Simulation summary

compound, symmetry, functional, remark, result, expt.
SrSnS2, Pmc21, DFT-PBEsol, -, crystal density 4.376 g/cm^3; average nearest-neighbor distance 2.758 angstrom; lattice constant a 4.142 angstrom; unit-cell edge length b 4.177 angstrom; lattice parameter c 11.87 angstrom; min. NN distance for Sn 2.660 angstrom, -
Mg3AlN3, P63/mmc, DFT-PBEsol, -, crystal density 2.456 g/cm^3; average nearest-neighbor distance 1.920 angstrom; lattice constant a 3.552 angstrom; lattice parameter c 17.56 angstrom; Al-site bond length averaged over the 2 nearest neighbours 1.749 angstrom, Mg3AlN3 (hexagonal): density 2.8 g/cm³
AsSb3S3Te3, Pm, r2SCAN+D3(BJ), -, crystal density 5.427 g/cm^3; average nearest-neighbor distance 2.686 angstrom; lattice constant a 6.938 angstrom; unit-cell edge length b 4.024 angstrom; lattice parameter c 10.38 angstrom; conventional unit cell angle β 104.0 deg, -
potassium thallium bromide KTlBr2, R-3m, hybrid DFT (HSE06), -, crystal density 4.418 g/cm^3; average nearest-neighbor distance 3.346 angstrom; lattice constant a 4.744 angstrom; lattice parameter c 23.33 angstrom; Br-site bond length averaged over the 6 nearest neighbours 3.359 angstrom, -
Sn3TiSSe7, Cm, r2SCAN+rVV10, -, crystal density 5.432 g/cm^3; average nearest-neighbor distance 2.622 angstrom; lattice constant a 25.32 angstrom; unit-cell edge length b 3.744 angstrom; lattice parameter c 6.573 angstrom; conventional unit cell angle β 104.0 deg, -
scandium platinum silicide ScPt2Si2, I4/mmm, DFT-PBEsol, -, crystal density 10.28 g/cm^3; average nearest-neighbor distance 2.470 angstrom; lattice constant a 3.963 angstrom; lattice parameter c 10.11 angstrom; Sc-site bond length averaged over the 16 nearest neighbours 3.114 angstrom, -
P3S3O2, I4/mmm, r2SCAN+D3(BJ), -, crystal density 3.236 g/cm^3; average nearest-neighbor distance 2.089 angstrom; lattice constant a 3.426 angstrom; lattice parameter c 38.66 angstrom; first-shell ⟨d⟩ at the P site 2.159 angstrom, -
palladium platinum germanide PdPt3Ge8, Pm-3m, DFT (r2SCAN), -, crystal density 9.681 g/cm^3; average nearest-neighbor distance 2.606 angstrom; lattice constant a 6.021 angstrom; Ge-site bond length averaged over the 4 nearest neighbours 2.607 angstrom, -
Cr3W6Re2 intermetallic, C2/m, DFT (r2SCAN), -, crystal density 16.84 g/cm^3; average nearest-neighbor distance 2.634 angstrom; lattice constant a 27.68 angstrom; unit-cell edge length b 4.338 angstrom; lattice parameter c 2.685 angstrom; conventional unit cell angle β 93.82 deg, -
iridium platinum palladium silicide IrPtPdSi3, P4mm, DFT-PBEsol, -, crystal density 11.61 g/cm^3; average nearest-neighbor distance 2.600 angstrom; lattice constant a 2.976 angstrom; lattice parameter c 9.332 angstrom; Ir-site bond length averaged over the 8 nearest neighbours 2.588 angstrom, -
scandium oxide, R3m, DFT-PBEsol, -, crystal density 3.775 g/cm^3; average nearest-neighbor distance 2.044 angstrom; lattice constant a 3.392 angstrom; lattice parameter c 18.26 angstrom; min. NN distance for Sc 1.970 angstrom, "Sc2O3 (cubic, Ia-3): density 3.841 g/cm³ (theoretical density)"
lanthanum chromium aluminum oxide LaCr2AlO6, R3, hybrid DFT (HSE06), not the ground state, crystal density 5.675 g/cm^3; average nearest-neighbor distance 1.987 angstrom; lattice constant a 5.209 angstrom; lattice parameter c 13.67 angstrom; La-site bond length averaged over the 6 nearest neighbours 2.494 angstrom, -